Crystal	Symmetry	Case	Method	Result
ZrSr$_{2}$O$_{4}$	#55	-	HSE	computed widest band gap in the vicinity of the Fermi level 5.152 eV; computed E$_{LUMO}$ − E$_{HOMO}$ 5.152 eV
ZrPd7As2	I4/mmm	(100) surface, 6.1 Å film	GGA-PBEsol	surface energy 1.48 J m⁻²